First-principles data

Q: What does r2SCAN+rVV10 give for the (0 0 1) surface of tetragonal RbSrBi (space group P4/nmm)?
A: The specific surface energy is 0.2 J/m^2.

Task: estimate the r2SCAN result for the (01-18) surface of rhombohedral LiZr2O2 (space group R-3m).
Answer: specific surface energy 0.8 J/m^2

Q: What does r2SCAN give for the (10-11) surface of hexagonal Ti2AsTe (space group P-6m2)?
A: The specific surface energy is 0.8 J/m^2.

Task: estimate the r2SCAN result for the (110) surface of CaLu2O4 (space group Cmcm).
Answer: specific surface energy 1.4 J/m^2

Task: estimate the r2SCAN result for the (010) surface of Ba12Sr4Ca7BeMo8O48 (space group Cm).
Answer: specific surface energy 1.6 J/m^2

Q: What does r2SCAN+rVV10 give for the (0001) surface of trigonal Bi3Al3W2Se13 (space group P312)?
A: The specific surface energy is 0.1 J/m^2.

Task: estimate the r2SCAN+rVV10 result for the (0001) surface of Pb2Sc8N7 (space group P63/mmc).
Answer: specific surface energy 0.3 J/m^2

Task: estimate the r2SCAN result for the (010) surface of Sr2ZnTaO5F (space group Pc).
Answer: specific surface energy 1.1 J/m^2

Q: What does r2SCAN give for the (0 1 0) surface of orthorhombic TaGaB (space group Cmcm)?
A: The specific surface energy is 1.1 J/m^2.

Q: What does r2SCAN+rVV10 give for the (111) surface of CsTlF3 (space group Fm-3m)?
A: The specific surface energy is 0.3 J/m^2.

Task: estimate the r2SCAN result for the (11-23) surface of rhombohedral LaZn3As3 (space group R-3).
Answer: specific surface energy 0.5 J/m^2

Q: What does r2SCAN give for the (10-10) surface of hexagonal TaWC2 (space group P63/mmc)?
A: The specific surface energy is 2.6 J/m^2.

Task: estimate the r2SCAN+rVV10 result for the (0001) surface of rhombohedral Hf2Pt2SnGe (space group R3m).
Answer: specific surface energy 2.0 J/m^2

Q: What does r2SCAN give for the (1 0 1) surface of tetragonal ordered Ga0.5Al0.5N (space group P-4m2) (remark: may be polar)?
A: The specific surface energy is 2.4 J/m^2.

Q: What does r2SCAN give for the (5 1 0) surface of monoclinic Sn5O6 (space group C2/c)?
A: The specific surface energy is 0.5 J/m^2.

Task: estimate the r2SCAN+rVV10 result for the (01-18) surface of Sc2NiBi2 (space group R3m) (no spin).
Answer: specific surface energy 1.1 J/m^2

Task: estimate the r2SCAN result for the (1 0 1) surface of orthorhombic Sc5Hf2Ta3Os10 (space group Immm).
Answer: specific surface energy 3.1 J/m^2

Task: estimate the r2SCAN+rVV10 result for the (1 0 1) surface of monoclinic CuMg3AlTe5 (space group P21).
Answer: specific surface energy 0.4 J/m^2

Q: What does r2SCAN give for the (1 1 1) surface of orthorhombic Hf3TiO2N4 (space group Ibca)?
A: The specific surface energy is 1.3 J/m^2.

Q: What does r2SCAN+U give for the (20-21) surface of trigonal K2Ni2Ti2O7 (space group P-31m) (remark: perhaps lowered by a distortion)?
A: The specific surface energy is 0.7 J/m^2.

Task: estimate the r2SCAN result for the (10-12) surface of hexagonal PtW2N3 (space group P-6m2).
Answer: specific surface energy 2.7 J/m^2

Q: What does r2SCAN give for the (0 1 0) surface of monoclinic Cu4BeSi2S7 (space group Cc)?
A: The specific surface energy is 0.4 J/m^2.

Q: What does r2SCAN give for the (0 1 0) surface of orthorhombic PdPtCdPb (space group Cmcm)?
A: The specific surface energy is 0.6 J/m^2.

Task: estimate the r2SCAN result for the (0 1 2) surface of triclinic SrSi7P10 (space group P1) (remark: perhaps lowered by a distortion).
Answer: specific surface energy 0.9 J/m^2